First-principles data

a-Al2O3/1L-MoS2 heterostructure, Al atom (bonded to 5 O at 1.77 to 2.01 Å; 4.8 Å into the amorphous Al2O3 from the interface) in a stack | HSE06 ΔSCF on HSE06+D3(BJ) geometries (remark: atoms' shifts narrowly missed their lab check; one small model of the interface; the frozen core made Al's shifts 12% off in test molecules) | ΔBE(Al 2p) vs. the amorphous Al2O3 interior mean: 0.24 eV
a-Al2O3 between two Mo(110) contacts (6.2 extra O/nm²), Al atom (bonded to 4 O at 1.80 to 1.96 Å and 2 Mo at 2.70 to 2.78 Å; 1.6 Å from the defect's centre; 2.4 Å into the amorphous Al2O3 from the electrode's outer plane) at an O vacancy (1.2 Å outside the electrode's outer plane) in a stack | r2SCAN ΔSCF (remark: atoms' shifts narrowly missed their lab check; one small model of the interface; the stack has a lower, rebuilt form; the frozen core made Al's shifts 12% off in test molecules) | Al 2p core-level shift relative to the same atom in the defect-free structure: -0.75 eV